formula	symmetry	case	method	result
BaLaCuO3	Cmcm	(130) surface plane, top layer O, then CuO2	DFT (r2SCAN)	occupied surface-state level above the bulk VBM 0.32 eV; isotropic surface stress f (tensile positive) 0.6 N/m
SrB4S7	Pmn21	(010) surface plane, top layer 2 S, then SrB2S	DFT (r2SCAN)	occupied surface-state level above the bulk VBM 0.56 eV; bulk CBM minus lowest unoccupied surface-state energy 0.45 eV; isotropic surface stress f (tensile positive) 0.1 N/m
hexagonal perovskite Ba5Nb4O15	-	(10-10) surface plane, top layer a half layer of O, then Ba2NbO2	DFT (r2SCAN)	occupied surface-state level above the bulk VBM 0.10 eV; isotropic surface stress f (tensile positive) -0.4 N/m
zinc orthosilicate phase II	-	(001) surface plane, top layer 2 O, then a half layer of Zn and Si	DFT (r2SCAN)	occupied surface-state level above the bulk VBM 0.82 eV; isotropic surface stress f (tensile positive) 2.3 N/m
BaY2Si2O7F2	P-1	(010) surface plane, top layer F, then O	DFT (r2SCAN)	occupied surface-state level above the bulk VBM 0.45 eV; bulk CBM minus lowest unoccupied surface-state energy 0.22 eV; isotropic surface stress f (tensile positive) 1.0 N/m
SrSnS3	Pnma	(100) surface plane, top layer S, then Sr	DFT (r2SCAN)	occupied surface-state level above the bulk VBM 0.46 eV; bulk CBM minus lowest unoccupied surface-state energy 0.11 eV; isotropic surface stress f (tensile positive) 0.8 N/m
SrSiTeO6	P312	(0001) surface plane, top layer a half layer of Sr, then 3 O	DFT (r2SCAN)	occupied surface-state level above the bulk VBM 0.29 eV; isotropic surface stress f (tensile positive) -1.1 N/m
SrSiO3	P212121	(001) surface, ending in O over Sr	DFT (r2SCAN)	occupied surface-state level above the bulk VBM 0.43 eV; bulk CBM minus lowest unoccupied surface-state energy 0.18 eV; isotropic surface stress f (tensile positive) 0.7 N/m
ZnAl2Se4	I-4	(110) surface, ending in half a plane of AlSe2 over ZnAlSe2	DFT (r2SCAN)	occupied surface-state level above the bulk VBM 1.01 eV; bulk CBM minus lowest unoccupied surface-state energy 0.12 eV; isotropic surface stress f (tensile positive) 0.4 N/m
SbO(AsO4)	P212121	(001) surface plane, top layer 2 O, then Sb	DFT (r2SCAN)	occupied surface-state level above the bulk VBM 1.18 eV; isotropic surface stress f (tensile positive) -0.6 N/m
GdZnAsO	P4/nmm	(101) surface, ending in Gd over ZnO	DFT (r2SCAN)	occupied surface-state level above the bulk VBM 0.12 eV; isotropic surface stress f (tensile positive) 0.5 N/m
ThP2O7	Pa-3	(210) surface, ending in half a plane of ThO over O	DFT (r2SCAN)	occupied surface-state level above the bulk VBM 1.29 eV; bulk CBM minus lowest unoccupied surface-state energy 2.31 eV; isotropic surface stress f (tensile positive) 1.0 N/m
gamma-Ge3N4	Fd-3m	(110) surface, ending in half a plane of N over half a plane of Ge, half a plane of N and Ge2N2	DFT (r2SCAN)	occupied surface-state level above the bulk VBM 1.03 eV; bulk CBM minus lowest unoccupied surface-state energy 0.96 eV; isotropic surface stress f (tensile positive) -0.5 N/m
magnesium antimonate	P42/mnm	(110) surface plane, top layer 3 O, then Mg2Sb4O6	DFT (r2SCAN)	occupied surface-state level above the bulk VBM 0.81 eV; bulk CBM minus lowest unoccupied surface-state energy 0.24 eV; isotropic surface stress f (tensile positive) 0.3 N/m
ytterbium(III) fluoride	Pnma	(001) surface plane, top layer 2 F, then F	DFT (r2SCAN)	occupied surface-state level above the bulk VBM 0.11 eV; bulk CBM minus lowest unoccupied surface-state energy 0.20 eV; isotropic surface stress f (tensile positive) 0.8 N/m
double perovskite Sr2NiTeO6	C2/m	(110) surface plane, top layer a half layer of Ni, then O	r2SCAN+U	occupied surface-state level above the bulk VBM 0.15 eV; bulk CBM minus lowest unoccupied surface-state energy 0.19 eV; isotropic surface stress f (tensile positive) -0.8 N/m